Simulation summary

HSE predicts that N on O's site near the interface of amorphous HfO2 on amorphous In3GaZn2O8 (0.5 Å into the amorphous HfO2 from interface 1, at a site bonded to 2 Hf + 1 In + 1 Zn) (remark: one site in one model; a metastable level; this method missed its lab check) has a Fermi level above the amorphous In<sub>3</sub>GaZn<sub>2</sub>O<sub>8</sub> VBM at which charge states 0 and -1 have equal formation energy of 0.83 eV, an E<sub>C</sub> − E<sub>t</sub> (0/-1, a-In<sub>3</sub>GaZn<sub>2</sub>O<sub>8</sub>) of 1.43 eV, a Fermi level above the amorphous HfO<sub>2</sub> VBM at which charge states 0 and -1 have equal formation energy of 1.25 eV and an E<sub>C</sub> − E<sub>t</sub> (0/-1, a-HfO<sub>2</sub>) of 4.30 eV.
TASK predicts that an O vacancy with added NH near the interface of amorphous Al<sub>2</sub>O<sub>3</sub> on amorphous In<sub>3</sub>GaZn<sub>2</sub>O<sub>8</sub> (0.4 Å deep in a-In<sub>3</sub>GaZn<sub>2</sub>O<sub>8</sub>, measured from interface 1) (remark: one site in one model; a metastable level in HSE06; the glass itself may hold the carrier; its depth differs with its charge; the same calculation in HSE06 missed its lab check) has a Fermi level above the amorphous In<sub>3</sub>GaZn<sub>2</sub>O<sub>8</sub> VBM at which charge states +2 and +1 have equal formation energy of 0.83 eV.